First-principles data

Compound & Space group & Case & Method & Result \\
\hline
W₄CoAl₃ & #8 & on the lattice of Ti4CoAl3 & r²SCAN & mean NN distance 2.645 Å; average first-shell bond length around the W site 2.852 Å \\
Fe3CoMnNi & P4mm & +1.6% biaxial strain in the (001) plane, other dimensions held & GGA-PBEsol & mean NN distance 2.441 Å; shortest Mn–neighbor distance in the first coordination shell 2.424 Å; maximum distance from Mn to its first-shell neighbors 2.456 Å \\
La₃Fe₂N₆ & #139 & on the lattice of La3V2N6 & r²SCAN & mean NN distance 2.081 Å; average distance from the Fe site to its 5 nearest neighbors 1.944 Å \\
CoWF₆ & #148 & on the lattice of CoCrF6 & r²SCAN & mean NN distance 1.966 Å; average distance from the W site to its 6 nearest neighbors 1.962 Å \\
SrTiNiAs₂ & #119 & on the lattice of SrVNiAs2 & GGA-PBEsol & mean NN distance 2.595 Å; average distance from the Ti site to its 4 nearest neighbors 2.438 Å \\
Cu4In3Sn3Sb2 & R3m & on the lattice of Au4In3Sn3Sb2 & r²SCAN & mean NN distance 2.858 Å; average distance from the Cu site to its 8 nearest neighbors 2.905 Å \\
Ni₃Co₃Ga₂ & #47 & +3.6% biaxial strain in the (001) plane, other dimensions held & GGA-PBEsol & mean NN distance 2.503 Å; shortest Ga–neighbor distance in the first coordination shell 2.504 Å; maximum distance from Ga to its first-shell neighbors 2.592 Å \\
FeCo₉Pt₂ & #156 & +3% biaxial strain in the (11-20) plane, other dimensions held & GGA-PBEsol & mean NN distance 2.484 Å; shortest Fe–neighbor distance in the first coordination shell 2.531 Å; maximum distance from Fe to its first-shell neighbors 2.730 Å \\
Ta2SiSeTe & P3m1 & +2% uniaxial strain along [1-100], other dimensions held & r2SCAN+D3(BJ) & mean NN distance 2.599 Å; shortest Te–neighbor distance in the first coordination shell 2.833 Å; maximum distance from Te to its first-shell neighbors 2.845 Å \\
V₃Te₄ & #12 & +1.5% shear strain between [100] and [010] & GGA-PBEsol & mean NN distance 2.639 Å; shortest Te–neighbor distance in the first coordination shell 2.597 Å; maximum distance from Te to its first-shell neighbors 2.872 Å \\
Y₅ScNi₂Zn₄ & #12 & +3% biaxial strain in the (001) plane, other dimensions held & r²SCAN & mean NN distance 2.937 Å; shortest Sc–neighbor distance in the first coordination shell 2.997 Å; maximum distance from Sc to its first-shell neighbors 3.570 Å \\
MnIr4CuCd2 & P4/mmm & - & r²SCAN & mean NN distance 2.772 Å; unit cell dimension a 3.923 Å; c lattice constant 15.77 Å; average distance from the Cd site to its 8 nearest neighbors 2.776 Å \\
PbMg₂As₂O₈ & #148 & on the lattice of BaMg2As2O8 & HSE & mean NN distance 1.847 Å; average distance from the Pb site to its 12 nearest neighbors 3.092 Å \\
ZrTaNi₂Ge₄ & #99 & +2.4% shear strain between [001] and [100] & r²SCAN & mean NN distance 2.518 Å; shortest Ge–neighbor distance in the first coordination shell 2.340 Å; maximum distance from Ge to its first-shell neighbors 2.898 Å \\
Hf₅Cr & #65 & on the lattice of Ti5Cr & r²SCAN & mean NN distance 2.630 Å; average first-shell bond length around the Hf site 2.925 Å \\
BaCaPd₂Si₂ & #99 & on the lattice of BaCaNi2Si2 & r²SCAN & mean NN distance 2.671 Å; average distance from the Pd site to its 4 nearest neighbors 2.432 Å \\
ZnGaAlS₄ & #82 & +2.4% biaxial strain in the (001) plane, other dimensions held & r²SCAN & mean NN distance 2.295 Å; shortest Zn–neighbor distance in the first coordination shell 2.372 Å; maximum distance from Zn to its first-shell neighbors 2.372 Å \\
Pt₃Te₂ & #155 & +1.5% biaxial strain in the (11-20) plane, other dimensions held & r²SCAN & mean NN distance 2.676 Å; shortest Te–neighbor distance in the first coordination shell 2.676 Å; maximum distance from Te to its first-shell neighbors 2.734 Å \\
MoIr₃Pt₄ & #139 & on the lattice of MoCo3Pt4 & r²SCAN & mean NN distance 2.677 Å; average distance from the Ir site to its 12 nearest neighbors 2.703 Å \\
Mo₃S₅Se & #146 & on the lattice of Sn3S5Se & r2SCAN+rVV10 & mean NN distance 2.421 Å; average distance from the Mo site to its 6 nearest neighbors 2.558 Å \\
Mg₂Y₆N & #225 & -2.4% biaxial strain in the (001) plane, other dimensions held & r²SCAN & mean NN distance 2.605 Å; shortest Y–neighbor distance in the first coordination shell 2.366 Å; maximum distance from Y to its first-shell neighbors 2.391 Å \\
ScGa₃N₄ & #215 & on the lattice of ScAl3N4 & HSE & mean NN distance 1.935 Å; average distance from the Ga site to its 4 nearest neighbors 1.923 Å \\
NbCoCu₄ & #216 & +3% biaxial strain in the (001) plane, other dimensions held & r²SCAN & mean NN distance 2.506 Å; shortest Nb–neighbor distance in the first coordination shell 2.781 Å; maximum distance from Nb to its first-shell neighbors 2.938 Å \\
Rb₂NaSbO₄ & #82 & on the lattice of K2NaSbO4 & GGA-PBEsol & mean NN distance 2.163 Å; average distance from the Rb site to its 4 nearest neighbors 2.807 Å \\